First-principles data

Crystal; Space group; Functional; E_f [eV atom⁻¹]
tetragonal Ti-In-Al compound Ti5In4Al; P4/mmm; r2SCAN meta-GGA; -0.3